rhombohedral InGaZnO₄ (R3m) with Te substituting for 11.1% of the In (1.4×10²¹ dopants per cm³), crystal with Ga and Zn in separate layers, periodic array of neutral dopants, at the undoped r2SCAN lattice, site symmetry m, no spin-orbit coupling
functional: TASK on r2SCAN geometries
remark: the same calculation in HSE06 missed its lab check; another form is close in energy, and other methods may prefer it
computed shift in band-gap energy when the undoped host is given as many electrons, balanced by a uniform positive background charge: -0.034 eV
upward shift of the absorption onset energy (pristine host, same electron density, uniform neutralising background): 1.243 eV
optical effective mass of the undoped host with the same number of electrons added in a jellium background: 0.473 m0
bare plasma energy of the jellium-doped host at the same electron density: 1.99 eV

cubic BN (F-43m) with Si at 3.12% of the B positions and a dopant density of 2.7 × 10²¹ /cm³, periodic array of neutral dopants, at the undoped r2SCAN lattice, no spin-orbit coupling
functional: LAK on r2SCAN geometries
remark: the same calculation in HSE06 missed its lab check
computed shift in band-gap energy when the undoped host is given as many electrons, balanced by a uniform positive background charge: -0.047 eV
optical effective mass of the undoped host with the same number of electrons added in a jellium background: 0.448 m0
bare plasma energy of the jellium-doped host at the same electron density: 2.86 eV